monoclinic HfO2 (space group P2_1/c), Nb_Hf–Sn_Hf pair, charge 0, spin 1/2, about C1 symmetry, nucleus: Hf with 7 O at 2.05 to 2.25 Å, 3.4 Å from the atom with the most spin | PBEsol on HSE06 geometries (remark: hardly checked against measurements for such a metal; the isotropic part lacks core polarization) | A_iso(¹⁷⁷Hf): 9.34 MHz | axial part (A∥ − A_iso)/2 of the ¹⁷⁷Hf hyperfine tensor: 0.63 MHz
protonolysis reaction Ti(NH2)I3(g) + NH3(g) → Ti(NH2)2I2(g) + HI(g) | ωB97M-V//ωB97X-D3(BJ) (remark: this method missed its lab check on activation energies; the saddle lies below the separated products) | H(TS) − H(separated reactants) at 298 K on the singlet (S = 0) surface: 44.9 kJ mol⁻¹
hydroxylated bixbyite Y2O3(111), with 3.1 bridging OH per nm², O atom (in C2F3O2; bonded to C, and to Y of the surface) of the adsorbed product of the step OH* + CF3COOH → O2CCF3* + H2O, coverage 0.52 per nm² | r²SCAN ΔSCF on r²SCAN+rVV10 geometries (remark: not checked against measurements; the product may have lower forms; less sure, as electrons probably drifted into a level that the hole pulls down) | ΔBE(O 1s) vs. O bonded to C in CF3COOH(g): -2.98 eV | final-state effect on the O 1s core-electron binding energy shift from O bonded to C in gaseous CF3COOH: -1.77 eV
hexagonal La2O3 (space group P-3m1), Ge on La's site next to interstitial O, charge 0, spin 1/2, about C1 symmetry, nucleus: La with 7 O at 2.36 to 2.72 Å, 2.49 Å from the atom with the most spin | DD-PBE0 on HSE06 geometries (remark: this charge is never the stable one; the isotropic part lacks core polarization) | ¹³⁹La isotropic hyperfine coupling constant: 68.8 MHz | anisotropic ¹³⁹La hyperfine coupling constant b (A∥ = a + 2b): 27.7 MHz
BN (space group F-43m), Fe migration by the vacancy mechanism, path: the lowest for long-range travel, on B's site, paired with a vacancy of B, charge -3 | r2SCAN (remark: not checked against measurements) | lowest principal value of the migration dipole tensor, P_saddle − ⟨P_ground⟩ with the ground state averaged over its orientations (positive when it dilates the lattice): -7.4 eV | ΔP2 (ΔP1 ≤ ΔP2 ≤ ΔP3), principal values of the saddle-point elastic dipole minus the orientation-averaged ground-state dipole, positive = expansive: -2.2 eV | largest eigenvalue of ΔPij = Pij(saddle) − ⟨Pij(ground state)⟩ averaged over orientations (positive for lattice expansion): 23.4 eV
the reaction TaF5* → TaF4* + F* on Si-terminated TaSi2(10-12) precovered with 6.5 CH3 per nm², 1.53 nm² cell | RPBE//rev-vdW-DF2 (remark: the surface itself rearranges; the layer rearranges into a higher form than its reference, and a lower one may exist; getting through the layer probably has a higher barrier; it binds differently on the clean surface) | TS energy shift, covered minus clean surface, gas-referenced: 1.01 eV
breaking of the In-O bond in a cluster model of In2O3, In(OH)2(H2O)-OIn(OH)2(H2O), by aqueous H2O2 along a pathway that preserves the latter's O-O bond, 3 further explicit waters, etchant at 1 mol/L, a path on which the metal first binds the new group | ωB97M-V/SMD//B3LYP-D4 (remark: this method missed its lab check; includes the metal's uptake of water; the metal may hold too few waters; forms with a further bridge, which can be much lower, were left out) | electronic energy of the entrance-channel complex relative to the separated-reactant asymptote: -116.8 kJ mol⁻¹ | ΔEel(separated reactants → TS1, In–O formation + H transfer): -90.1 kJ mol⁻¹ | electronic energy ΔE of the intact-bond intermediate with a new non-aqua ligand on the metal, measured from the isolated reactants: -118.2 kJ mol⁻¹ | electronic energy of TS2 (In-O bond cleavage) relative to the separated reactants: -87.8 kJ mol⁻¹ | ΔEel(separated reactants → product complex): -87.4 kJ mol⁻¹
Si2CN4 (space group Aea2), Nb_Si, with the pure elements as reservoirs | HSE06 (remark: a hybrid suits this metal reservoir poorly; not checked against measurements) | energy of defect formation with the Fermi level at the gap centre: 2.30 eV | stable charge state q at midgap EF: 0.00 e | E_f(q = +1, EF = E_VBM): -0.35 eV | E_f(q = 0, EF = E_VBM): 2.30 eV | E_f(q = -1, EF = E_VBM): 6.35 eV | E_f(q = -2, EF = E_VBM): 11.44 eV
non-crystalline In-Ga oxide of metal composition In:Ga = 1:5, O atom (bonded to 1 In and 2 Ga; 3.42 Å from the defect) at interstitial H (charge -1; as H on metal; nearest metals Ga at 1.5 Å, In at 2.3 Å, Ga at 2.3 Å, Ga at 3.5 Å and Ga at 3.5 Å) | r2SCAN (remark: not checked against measurements; a learned potential made the glass; usually not the lowest form at this charge; includes a lasting rearrangement of the glass; without the cell's charged background, about 0.2 eV higher per unit of positive charge; with the core hole its sign may differ) | initial-state O 1s core-level shift (CLS) from the mean O binding energy in the defect-free film: -0.08 eV | O 1s binding energy shift in the initial-state approximation, relative to the same atom without the defect: -0.08 eV
hydroxylated anatase TiO2(001) surface (4.7 terminal OH/nm²), C atom (bonded to H and 2 C; one of 3 alike) of intact adsorbed pyridine, coverage 0.78 per nm² | r²SCAN on r²SCAN+rVV10 geometries (remark: the real surface's full reconstruction is left out) | ground-state QTAIM charge of C: 0.21 e | Bader charge of C with the core hole (hole charge included): -1.24 e | adsorbate Bader electron gain in the core-hole state (overstates charge transfer): 0.12 | range (max − min) of C 1s shifts over like atoms in the initial-state approximation: 0.34 eV
interstitial O near the a-Al2O3/a-SiO2 interface, 0.9 Å into the amorphous Al2O3 from interface 2, bonded to 4 Al at charge +2, bonded to 4 Al at charge -2 | HISS (remark: one site in one model; the defect moves or rebonds away from this site; not converged with the cell's size; a charge may be bound only by the small cell; the same calculation in HSE06 missed its lab check) | effective U for charge state 0: 1.76 eV
wurtzite Al0.67Sc0.33N co-doped with Zn (4.17% of cation sites) and Si (4.17% of cation sites), stress-free, one quasi-random Al28Sc16Si2Zn2N48 cell, lowest unconstrained path found for polarization reversal in 48 formula units | r2SCAN (remark: not checked against measurements) | switching barrier Eb: 65.5 meV per formula unit